Calculated properties

When Cd₂In₆Sn₂AsP₉ (space group C2) is calculated with r²SCAN+rVV10, the average volume per atom is 25.6 Å3/atom. When AgMg2ScS4 (space group I4/mmm) is calculated with r²SCAN+rVV10, the bulk modulus B is 84 GPa. We ran r²SCAN on BaMgPt₂O₆ (space group C222₁) and found that its bulk modulus B is 95 GPa. When ThTeSe₂ (space group P2₁/m) is calculated with vdW-DF-cx, the average volume per atom is 29.9 Å3/atom. We ran r²SCAN on La₂MgPd (space group Fm-3m) and found that its mass density is 6.13 g/cc, its formation energy ΔEcp relative to the most competing phases is 186 meV/atom, its cohesive energy per atom is 3.74 eV/atom and its total density of states (TDOS) at EF is 0.75 per eV per atom. We ran r²SCAN+rVV10, from the Fermi surface on LaTe₃ (space group Cmcm) and found that its ⟨ωp⟩ is 5.77 eV. When Mg₂CrTa₂O₈ (space group P-1) is calculated with Meep, on r²SCAN+U with the gap of HSE06, the polarization extinction ratio (PER) of the wire grid at 193 nm is 6.8 dB and the WGP transmittance at 193 nm is 62 %. We ran r²SCAN on the (100) surface of PtSnS (space group P213) and found that its valence band maximum below the vacuum level is 5.29 eV.